DFT results

crystal, case, theory, remark, result
IrH(PF3)3* → IrH(PF3)2* + PF3* on Ir(111), -, harmonic transition-state theory on rev-vdW-DF2, this method missed its lab check on barriers; the saddle is mainly another motion than the bond's breaking, "lg(k_fwd/s⁻¹) at 200 °C 11.9; lg(k_fwd/s⁻¹) at 300 °C 11.9; lg(k_fwd/s⁻¹) at 400 °C 12.0; log10 of the reverse rate constant in s⁻¹ at 300 °C, per site at unit coverages 6.6"
unsupported 6-cation-layer HfO2 (010) slab cleaved from the antipolar Pbca phase, "indexed using lattice parameters 10.0, 5.2 and 5.0 Å, applied biaxial strain of -3%, nothing adsorbed", r2SCAN+rVV10, the same calculation in HSE06 missed its lab check; the k-mesh can miss a band edge, ionization energy from the bulk VBM averaged over both surfaces 8.18 eV